1. KIBr$_6$ (#2): r2SCAN lattice parameter a 5.429 angstrom, b lattice parameter 7.370 angstrom, c 8.222 angstrom, density ρ 3.547 g/cm^3, average nearest-neighbour interatomic distance 2.700 angstrom
2. rock-salt calcium oxide: HSE06 lattice parameter a 4.798 angstrom, density ρ 3.372 g/cm^3, average nearest-neighbour interatomic distance 2.399 angstrom, shortest Ca–neighbor distance in the first coordination shell 2.399 angstrom, longest Ca bond length in the first coordination shell 2.399 angstrom; vs measured: a = 4.8 Å (cF8), density = 3.37 g/cm³ (298 K)